[MACE-MPA-0 (machine-learned potential)] InCuO (indium copper oxide) [P4̄2m]: cell volume per atom = 17.9 A^3/atom
[PET-MAD-S 1.6+D3(BJ) (machine-learned potential)] InAl₂GaS₆ (indium aluminum gallium sulfide) [R3], (112̄0) biaxial strain, ε = +2.4%: cell volume per atom = 18.9 A^3/atom
[PET-OMat-S (machine-learned potential)] CdZn₂O₃ (cadmium zinc oxide) [Cm]: cell volume per atom = 13.8 A^3/atom
[PET-OMat-S (machine-learned potential)] Pt₂NCl [P4̄m2]: cell volume per atom = 15.8 A^3/atom